Calculated properties

HfZrS3Te (P3m1, no. 156), neutral V_S defect (site 1 of 3), supercell of 24 atoms by r2SCAN+rVV10 -> average DOS within approximately ±0.4 eV of the Fermi level 0.360 states/eV per atom